First-principles data

[r2SCAN meta-GGA] BaAg₃Al₅ (Cmcm), (100) surface plane: surface energy = 0.92 J m-2
[r2SCAN meta-GGA] AgNiPd₂O₆ (C2/m), (001) surface plane: surface energy = 0.49 J m-2
[r2SCAN meta-GGA] Er₂Fe₃Al (R3̄m), (101̄1) surface plane: surface energy = 1.72 J m-2
[r2SCAN meta-GGA] WFeB (Pnma), (101) surface plane: surface energy = 3.24 J m-2
[r²SCAN+rVV10] InGe2Te3 (Immm), (103) surface: surface energy = 0.35 J m-2
[r2SCAN meta-GGA] TiVB3 (Cmcm), (111) surface: surface energy = 3.37 J m-2
[r2SCAN meta-GGA] SmGd3Al4O12 (Pm), (121) surface: surface energy = 1.62 J m-2
[r²SCAN+rVV10] Cu2MgSiSeS3 (Pmn21), (010) surface: surface energy = 0.41 J m-2
[r2SCAN meta-GGA] rhombohedral Y2Fe17 (R-3m), (11-20) surface: surface energy = 2.08 J m-2
[r2SCAN meta-GGA] La₂NiRhO₆ (P2₁/c), (110) surface plane: surface energy = 1.53 J m-2
[r2SCAN meta-GGA] CoSn2 (I4/mcm), (110) surface: surface energy = 0.74 J m-2
[r2SCAN meta-GGA] Hf₂SnN MAX phase (P6₃/mmc), (101̄3) surface plane: surface energy = 1.36 J m-2
[DFT-LDA] CoRu₃ (P6₃/mmc), (101̄1) surface plane, treated as non-magnetic: surface energy = 3.62 J m-2
[r²SCAN+rVV10] Hf₂ZnN (Cmcm), (041) surface plane: surface energy = 2.32 J m-2
[r2SCAN meta-GGA] Ca₃MgO (Pm3̄m), (211) surface plane: surface energy = 0.72 J m-2
[r2SCAN meta-GGA] Cu₁₂Al₃Si (P4/mmm), (201) surface plane: surface energy = 1.61 J m-2
[r2SCAN meta-GGA] MgHgSe₂ (I4̄2d), (100) surface plane: surface energy = 0.38 J m-2
[r2SCAN meta-GGA] InSi₃C₃N (Pm), (001) surface plane (remark: may be polar): surface energy = 2.10 J m-2
[r2SCAN meta-GGA] Ag₂SiSe₃ (Cc), (111̄) surface plane: surface energy = 0.30 J m-2
[r2SCAN meta-GGA] VFe₄Co (P3m1), (011̄2) surface plane: surface energy = 2.58 J m-2
[r2SCAN meta-GGA] Ba₃SrNb₂O₉ (P6₃/m), (101̄4) surface plane (remark: may be polar): surface energy = 1.14 J m-2
[r2SCAN meta-GGA] Hf₂NiGa₃ (R3̄m), (112̄3) surface plane: surface energy = 1.74 J m-2
[r2SCAN meta-GGA] Mg2Pd6P (Immm), (211) surface: surface energy = 1.35 J m-2
[r2SCAN meta-GGA] In₈Sb₇As (F4̄3m), (110) surface plane: surface energy = 0.45 J m-2